First-principles data

We ran harmonic transition-state theory on RPBE//rev-vdW-DF2 on the reaction Ru(C6H6)(chd)* → Ru(chd)* + C6H6* on Ru(0001) precovered with 7.5 CO per nm² (1.59 nm² cell, chd: 1,3-cyclohexadiene) (remark: the path may rise further; any barrier to entering the layer is left out; only an estimate, as no saddle converged; may be too fast, as any rise to the separated fragments isn't counted) and found that its log10(sr) at 300 °C, with sr the reactive sticking coefficient without blocking by the layer is -27.4. When the reaction Ir(MeCp)(cod)* → Ir(MeCp)* + cod* on Ir(211) precovered with 1.1 (MeCp) per nm² (1.82 nm² cell, cod: 1,5-cyclooctadiene) is calculated with harmonic transition-state theory on optB88-vdW//rev-vdW-DF2 (remark: the same calculation in rev-vdW-DF2 missed its lab check on clean surfaces' barriers; DFT didn't follow the whole path; may be too fast, as any rise to the separated fragments isn't counted), the log10(sr) at 300 °C, with sr the reactive sticking coefficient without blocking by the layer is 0.0. When the reaction SiHCl3* → SiCl3* + H* on Si-terminated CoSi2(111) precovered with 3.4 (EtCp) per nm² (1.49 nm² cell) is calculated with harmonic transition-state theory on RPBE//rev-vdW-DF2 (remark: the layer has a lower arrangement that the search missed; the barrier may be too high, as the path starts above the reactants' lowest state; the layer rearranges into a higher form than its reference, and a lower one may exist; the barrier may be too low, as DFT didn't follow the whole path; may be too fast, as any rise to the separated fragments isn't counted), the log10(sr) at 300 °C, with sr the reactive sticking coefficient without blocking by the layer is -32.1. When the elementary step Co(CH2CHCH2)(CO)3* → Co(CH2CHCH2)(CO)2* + CO* on CoSi(100) (Co/Si termination) precovered with 2.6 N(CH3)2 per nm² (1.56 nm² surface supercell) is calculated with harmonic transition-state theory on rev-vdW-DF2 (remark: this method missed its lab check on clean surfaces' barriers; may be too fast, as any rise to the separated fragments isn't counted), the log10(sr) at 300 °C, with sr the reactive sticking coefficient without blocking by the layer is 0.0. We ran harmonic transition-state theory on rev-vdW-DF2 on the decomposition of surface-bound CH3CH(CH3)OH to surface-bound CH3CH(CH3)O and H on Mo(110) with 1.8 coadsorbed CH2CHCHCH2 per nm² (1.12 nm² surface supercell) (remark: this method missed its lab check on clean surfaces' barriers; the layer has a lower arrangement that the search missed; any barrier to entering the layer is left out; may be too fast, as any rise to the separated fragments isn't counted) and found that its log10(sr) at 300 °C, with sr the reactive sticking coefficient without blocking by the layer is 0.0. We ran harmonic transition-state theory on optB88-vdW//rev-vdW-DF2 on SiHCl3* → SiCl3* + H* on the Si-terminated tetragonal MoSi2(112) surface with 1.8 C6H6/nm² preadsorbed (1.65 nm² surface supercell) (remark: the same calculation in rev-vdW-DF2 missed its lab check on clean surfaces' barriers; any barrier to entering the layer is left out; only an estimate, as no saddle converged; may be too fast, as any rise to the separated fragments isn't counted) and found that its log10(sr) at 300 °C, with sr the reactive sticking coefficient without blocking by the layer is -1.9. When SiH2I2* → SiHI2* + H* on the Si-terminated tetragonal WSi2(112) surface with 6.4 CH/nm² preadsorbed (1.24 nm² surface supercell) is calculated with harmonic transition-state theory on rev-vdW-DF2 (remark: this method missed its lab check on clean surfaces' barriers; the surface itself rearranges; the layer rearranges into a higher form than its reference, and a lower one may exist; any barrier to entering the layer is left out; the saddle is mainly another motion than the bond's breaking), the log10(sr) at 300 °C, with sr the reactive sticking coefficient without blocking by the layer is -4.8. When the reaction Ni(tmeda)Cl2* → NiCl2* + tmeda* on Al/Ni-terminated NiAl(110) precovered with 3.0 CH3CH(CH2)CH3 per nm² (1.64 nm² cell, tmeda: tetramethylethylenediamine) is calculated with harmonic transition-state theory on RPBE//rev-vdW-DF2 (remark: the path may rise further; any barrier to entering the layer is left out; only an estimate, as no saddle converged; may be too fast, as any rise to the separated fragments isn't counted; may be bound too weakly, as this method favours another spin), the log10(sr) at 300 °C, with sr the reactive sticking coefficient without blocking by the layer is -23.4. When the reaction Rh(MeCp)(chd)* → Rh(cyclo[C(CH2)CHCHCHCH])(chd)* + H* on Rh(111) precovered with 7.6 O per nm² (1.57 nm² cell, chd: 1,3-cyclohexadiene) is calculated with harmonic transition-state theory on rev-vdW-DF2 (remark: this method missed its lab check on clean surfaces' barriers; the layer has a lower arrangement that the search missed; the barrier may be too high, as the path starts above the reactants' lowest state; the layer rearranges into a higher form than its reference, and a lower one may exist; the search may have missed a lower arrangement of the layer; any barrier to entering the layer is left out; may be too fast, as any rise to the separated fragments isn't counted), the log10(sr) at 300 °C, with sr the reactive sticking coefficient without blocking by the layer is -1.6. We ran harmonic transition-state theory on optB88-vdW//rev-vdW-DF2 on the elementary step SiH3N(CH3)2* → N(CH3)2* + SiH3* over the Si termination of NbSi2(10-12) in the presence of preadsorbed fluorine (16.3 atoms/nm²) (1.53 nm² surface supercell) (remark: the same calculation in rev-vdW-DF2 missed its lab check on clean surfaces' barriers; the layer has a lower arrangement that the search missed; a structure isn't fully relaxed; the surface itself rearranges; the layer rearranges into a higher form than its reference, and a lower one may exist; may include a further rebuilding of the surface; the barrier may be too low, as DFT didn't follow the whole path; may be too fast, as any rise to the separated fragments isn't counted) and found that its log10(sr) at 300 °C, with sr the reactive sticking coefficient without blocking by the layer is -18.8.